Crystal & Symmetry & Method & Eb (lowest direct exciton) [eV] & n_BSE(589 nm) \\
\hline
CsCaCO3F & P-6m2 & HSE06+BSE & 1.831 & 1.702 \\